Within TASK, H_i close to the Ge(001)–HfO₂ boundary (Δz = 7.0 Å into Ge from interface 1 (top (001) face, Ge against HfO₂), 2 Ge bonded in the +1 state, 1 Ge in the -1 state) (remark: one site in one model; the same calculation in HSE06 missed its lab check) is found to have a transition level above valence band of Ge (+1/-1) of 0.35 eV.
Within TASK, a vacant O site with H introduced at the defect near the boundary between GeO₂ and (001)-oriented Ge (distance from interface 1 into the amorphous GeO₂: 0.4 Å) (remark: one site in one model; the passivant doesn't stay bonded at the defect; the same calculation in HSE06 missed its lab check) is found to have a transition level above valence band of Ge (+1/-1) of 0.55 eV.
Within DFT-HSE06, interstitial H near the interface of Al2O3 on Ge(001) (2.2 Å into the Ge from interface 2, the lower (001) face of Ge against Al2O3, bonded to 1 O at charge +1, bonded to 1 Ge at charge -1) (remark: one site in one model; one charge is only metastable; its depth differs with its charge; this method missed its lab check) is found to have a transition level above valence band of Ge (+1/0) of 1.68 eV, a transition level below conduction band of Ge (+1/0) of -1.01 eV, a transition level above valence band of amorphous Al2O3 (+1/0) of 3.93 eV, a transition level below conduction band of amorphous Al2O3 (+1/0) of 1.50 eV, a transition level above valence band of Ge (+1/-1) of 0.97 eV and a transition level below conduction band of Ge (+1/-1) of -0.30 eV.